Computed values

With r²SCAN+rVV10, we obtain for the reaction Hf(NMe2)4 → C8H23HfN4* + H* (by C-H scission; Hf(NMe2)4 = tetrakis(dimethylamido)hafnium) at a full inhibitor layer of isopropanol (bound by iPrOH → C3H7O* + ½ H2; 3.8 per nm²) on clean (0001) surface of ruthenium (surface cell area 1.57 nm²) (remark: an unconfirmed saddle; the inhibitors move aside, over an unknown barrier) a Bader charge of the reacting Ru atom at the transition state of 0.05 e, a Bader charge of the reacting C atom at the transition state of 0.29 e and a Bader charge of the reacting H atom at the transition state of -0.09 e.